{"formula": "polar orthorhombic (Pca21) Hf0.5Zr0.5O2 with Sc on 6.25% of the cation sites and compensating vacancies on 1.56% of the O sites", "case": "clamped to the polar phase's (001) plane at +3% biaxial strain, in its own lowest orientation, one quasi-random Hf15Zr15Sc2O63 cell", "xc": "HSE06 on r2SCAN+rVV10 geometries", "remark": "not checked against measurements", "highest occupied energy level vs. that of the ferroelectric Pca2_1 film, aligned on the anions [eV]": -0.01, "conduction-band offset relative to the polar Pca21 film (anion-aligned) [eV]": 0.06}
{"formula": "4H-SiC (P63mc) with P on 2.08% of the C sites (1.0×10²¹ cm⁻³)", "case": "periodic array of neutral dopants, site beside 4 Si (hexagonal), at the undoped r2SCAN lattice, site symmetry 3m, no spin-orbit coupling", "xc": "TASK on r2SCAN geometries", "remark": "not checked against measurements; another form is close in energy, and other methods may prefer it", "VBM energy of the doped crystal relative to the pristine VBM, after alignment at the host cores [eV]": -0.007, "VBM spectral weight [%]": 99, "proportion of the VBM wavefunction residing on P [%]": 2.7, "ΔE_C on doping (host-core aligned) [eV]": -0.121, "unfolded spectral weight of the conduction band minimum [%]": 99, "P-projected weight of the conduction-band edge [%]": 2.5}
{"formula": "an isolated pair of neutral Kr and Ba atoms", "case": "lowest electronic state found", "xc": "scalar-relativistic r2SCAN", "HOMO energy at 1.4 Å [eV]": -2.61, "HOMO energy at 1.5 Å [eV]": -2.76, "HOMO energy at 1.6 Å [eV]": -2.33, "HOMO energy at 1.8 Å [eV]": -2.90, "HOMO energy at 2 Å [eV]": -2.84, "HOMO energy at 2.2 Å [eV]": -2.83}
{"formula": "amorphous ZrO2", "case": "reaction Zr-O + H2O → Zr-OH + H-O of one molecule with one Zr-O bond, at one 2.02 Å bond picked as typical, with the attacked Zr bonded to 7 O, and the leaving O to 3 Zr at angles of 107° and 145° to the bond", "xc": "r2SCAN+rVV10", "remark": "this method missed its lab check on reaction energies; a learned potential made the glass; other bonds change too; the search is unsure in glasses with a metal; the attacked bond doesn't fully break", "Gibbs free energy of reaction at 25 °C with each gas at 1 bar [eV]": 0.97, "Gibbs free energy of reaction at 400 °C with each gas at 1 bar [eV]": 1.64, "Gibbs free energy of reaction at 900 °C with each gas at 1 bar [eV]": 2.49}
{"formula": "amorphous InGaZnO4 (cooled at 270 K/ps)", "case": "O atom (bonded to 2 In and 2 Zn; to 2 In and 1 Zn without the defect; 3.38 Å from the defect) at an O vacancy (charge 0; the missing O was bonded to 1 In, 1 Ga and 2 Zn; nearest metals In at 1.6 Å, Zn at 1.8 Å, Ga at 2.3 Å, Zn at 2.8 Å and Ga at 3.4 Å)", "xc": "DFT-r2SCAN", "remark": "such values missed their lab check; a learned potential made the glass", "¹⁷O quadrupolar coupling constant C_Q [MHz]": 2.93, "quadrupolar asymmetry parameter η_Q": 0.40}
{"formula": "gaseous ZnMe(PMe3)", "case": "name: methyl(trimethylphosphine)zinc", "xc": "ωB97M-V//ωB97X-D3(BJ)", "remark": "not checked against measurements", "AIE [eV]": 4.38}
{"formula": "aqueous-phase ligand substitution step [SiF4(OH)2]²⁻ + HF ⇄ [SiF5(OH)]²⁻ + H2O", "xc": "LC-ωPBE-D3(BJ)/SMD//B3LYP-D4 with no outer waters", "remark": "not checked against measurements, and ωB97M-V/SMD's mean absolute error on binding constants is 8.1 log units", "decadic logarithm of K_eq at 25 °C": 11.8}
{"formula": "amorphous oxide with a metal composition of In:Ga:Zn = 5:1:3", "case": "O atom (neighbours Zn at 2.01 Å (which has 4 O), In at 2.13 Å (5 O), In at 2.15 Å (5 O), Zn at 2.16 Å (4 O); 2.31 Å from the defect) at an O vacancy (charge +2; the missing O was bonded to 2 In, 1 Ga and 1 Zn; nearest metals In at 2.3 Å, In at 2.3 Å, Zn at 2.5 Å, Ga at 2.9 Å and In at 3.3 Å)", "xc": "HSE06 ΔSCF on r2SCAN geometries", "remark": "not checked against measurements; a learned potential made the glass; the structure isn't a minimum in HSE06; includes a lasting rearrangement of the glass; without the cell's charged background, about 0.2 eV higher per unit of positive charge", "core-electron binding energy shift ΔCEBE of O 1s from the O mean in the defect-free film [eV]": 0.13}
{"formula": "an isolated pair of neutral Cr and Au atoms", "case": "lowest electronic state found, classical scattering by the repulsive part of the potential, Cr striking Au at rest, by laboratory energy", "xc": "scalar-relativistic r2SCAN", "remark": "not checked against measurements", "elastic stopping cross section at 126 eV [eV Å²]": 183, "elastic stopping cross section at 379 eV [eV Å²]": 349, "elastic stopping cross section at 1264 eV [eV Å²]": 662, "elastic stopping cross section at 3792 eV [eV Å²]": 1090}
{"formula": "amorphous oxide with a metal composition of In:Ga:Zn = 1:4:1", "case": "O atom (bonded to 1 In, 2 Ga and 1 Zn at 2.00 to 2.25 Å), sample 2, generated by quenching, no defect introduced", "xc": "r2SCAN with semicore states", "remark": "such values missed their lab check; a learned potential made the glass", "¹⁷O quadrupolar coupling constant C_Q [MHz]": -4.18}
{"formula": "m-HfO2", "case": "Li interstitial, total spin moment of 1 μB in the 0 charge state and 0 μB in the -1 charge state", "xc": "HSE06 + one-dimensional multiphonon theory", "remark": "one charge is never the lowest (negative U); near or past the s-wave limit, so it only shows fast capture; such values missed their lab check badly, and real capture can be far faster", "direct multiphonon electron capture cross-section at 300 K, charge state 0 [cm²]": 2.9e-15, "direct multiphonon electron capture cross-section at 150 K, charge state 0 [cm²]": 2.4e-15, "direct multiphonon electron capture cross-section at 450 K, charge state 0 [cm²]": 3.4e-15, "direct multiphonon rate coefficient for electron capture at T = 300 K into the defect with initial charge q = 0 [cm³/s]": 2.7e-08, "activation energy of the electron capture cross-section near 300 K, charge state 0 [eV]": 0.01}
{"formula": "SiBrCl(ads) → SiCl(ads) + Br(ads) on HfSi(210) (Si termination, b < c < a setting)", "xc": "RPBE//rev-vdW-DF2", "transition-state energy relative to the adsorbed reactant [eV]": 0.10}
{"formula": "SO2 adsorbed on bare Ru(0001)", "case": "coverage 0.99 per nm², intact", "xc": "r2SCAN+rVV10", "Q_Bader(adsorbate), net [e]": -0.80, "Φ(with adsorbate) − Φ(without adsorbate) [eV]": 0.18}
{"formula": "amorphous indium-zinc oxide (1:1 In:Zn)", "case": "Zn atom (bonded to 3 O; to 4 O without the defect; 1.66 Å from the defect) at an O vacancy (charge 0; the missing O was bonded to 2 In and 1 Zn; nearest metals Zn at 1.7 Å, In at 1.7 Å, In at 2.1 Å, In at 3.2 Å and In at 3.4 Å)", "xc": "LAK on r2SCAN geometries", "remark": "such values missed their lab check; a learned potential made the glass", "nuclear quadrupole coupling constant C_Q of ⁶⁷Zn [MHz]": -19.1}
{"formula": "aluminum nitride (AlN)", "case": "substitutional Ge impurity at the N site, charge 0, spin 1/2, about C1 symmetry, nucleus: N with 4 Al at 1.88 to 1.91 Å, 3.14 Å from the atom with the most spin, mean of 2 alike", "xc": "r2SCAN on HSE06 geometries", "remark": "in a test radical the isotropic part was over 25% off the all-electron value", "¹⁴N Fermi contact hyperfine constant [MHz]": 15.1, "axial part b of the ¹⁴N hyperfine interaction (A∥ = a_iso + 2b) [MHz]": 3.84}
{"formula": "the gas-phase dissociative electron attachment e⁻ + RuCl(OH) → Ru(OH)⁻ + Cl", "xc": "PBE0-D3(BJ)//ωB97X-D3(BJ)", "remark": "not checked against measurements; a ground state's spin is unsure", "thermodynamic threshold (T = 0 K) [eV]": 3.35}
{"formula": "O vacancy with 2 La occupying the place of 2 neighboring Hf in the interfacial region of amorphous HfO2 on amorphous InGaZn4O7", "case": "0.2 Å into the a-HfO2 from interface 1", "xc": "HISS", "remark": "one site in one model; the same calculation in HSE06 missed its lab check", "thermodynamic transition level ε(+2/0) relative to the valence band maximum of amorphous InGaZn4O7 [eV]": 2.15}
{"formula": "gaseous MoOBr4⁺", "case": "doublet, rearranged, cation of: tetrabromooxomolybdenum", "xc": "ωB97X-D3(BJ)", "ZPVE [eV]": 0.208, "minimum harmonic frequency ω_min [cm⁻¹]": 31, "highest vibrational frequency in the harmonic approximation [cm⁻¹]": 1163}
{"formula": "P63mc ZnO containing 1.2×10²¹ cm⁻³ of Al_Zn substitutional defects (2.78% of Zn sites)", "case": "neutral dopants in a periodic supercell, undoped r2SCAN lattice parameters, without SOC", "xc": "HSE06 on r2SCAN geometries", "remark": "this method missed its lab check", "optical effective mass for E ∥ c (pure host, rigid bands, equal electron count) [m₀]": 0.435, "optical mass tensor component normal to c for undoped host bands rigidly filled to the same electron density [m₀]": 0.453}
{"formula": "fcc Rh(111) / one sheet of h-BN / fcc Rh(111) junction", "case": "listed from the bottom up, matched at 13:16:13 surface cells, strained by up to 1.8%, each crystal's close-packed rows turned from the last one's by 14° then 14°, the two leads aligned, taking the sheet's zigzag rows", "xc": "vdW-DF-cx", "remark": "the same calculation in r2SCAN missed its lab check; an idealized interface; a layer is distorted or partly rebuilt", "work of adhesion (between the h-BN and the upper Rh) [J/m²]": 1.00}
{"formula": "Heusler Au2ScAl", "xc": "RPBE + Boltzmann transport", "remark": "the same calculation in r2SCAN missed its lab check; the phonons aren't converged; the lattice has imaginary phonons at 295 K in one or more functionals; the mean free path is too short for Boltzmann transport to be reliable", "phonon-limited electrical resistivity at 295 K [micro-ohm cm]": 33.4, "phonon-limited electrical resistivity at 373 K [micro-ohm cm]": 41.8, "phonon-limited electrical resistivity at 673 K [micro-ohm cm]": 71.4}
{"formula": "electron-impact ion-pair formation from gas-phase CHFBrI giving CHBrI⁺ and F⁻", "xc": "B2GP-PLYP-D3(BJ)//ωB97X-D3(BJ)", "remark": "not checked against measurements", "thermodynamic threshold (T = 0 K) [eV]": 8.92}
{"formula": "gas-phase dissociation Zr(MeCp)(OMe) → Zr(OMe) + MeCp", "xc": "ωB97M-V//ωB97X-D3(BJ)", "remark": "not checked against measurements", "BDE at 0 K [eV]": 4.34}
{"formula": "substitutional Ti at the Co site 4.3 Å below the Co/Si-terminated CoSi(100) surface", "xc": "r2SCAN+rVV10 on rescaled rev-vdW-DF2 geometries", "remark": "the same calculation in rev-vdW-DF2 missed its lab check on pure metals; the slab may have a lower magnetic state; the clean slab may be magnetic", "E_f(Ti_Co) vs. solid Ti and FM bulk Co [eV]": 1.53}